- NbW [Cmmm]: DFT (PBEsol) theoretical band gap 0.0 eV